Computed values

According to PBEsol, manganese at the Σ13 (320)[001] symmetric tilt boundary of face-centered cubic Cu (one solute atom per 0.69 nm²) (remark: the same calculation in r2SCAN missed its lab check) has a lowest segregation energy, referenced to a substitutional site in bulk Cu (negative values favour segregation) of -0.28 eV.